{"compound": "GaN(10-10) with NH2 singly capping each uppermost Ga and H singly capping each uppermost N, 6.1 NH2 per nm² of which are substituted by F", "system": "reaction NH2(surface) + HF(g) → F(surface) + NH3(g), 0.99 nm² cell", "method": "rev-vdW-DF2//r²SCAN+rVV10", "remark": "not checked against measurements", "integral reaction energy at this coverage, averaged from zero coverage [eV]": -0.66, "mean energy of reaction for raising the coverage from 4.1 per nm² to this value [eV]": -0.38}
{"compound": "H-covered ZrN(100) at a coverage of 14.3 H atoms/nm², starting from the clean surface", "system": "reaction 1/2 H2(g) → H(surface), 0.84 nm² cell", "method": "RPBE//r²SCAN+rVV10", "remark": "not checked against measurements; a rebuilt layer, which a real surface needn't reach", "integral reaction energy at this coverage, averaged from zero coverage [eV]": 0.06, "mean energy of reaction for raising the coverage from 9.5 per nm² to this value [eV]": -0.05}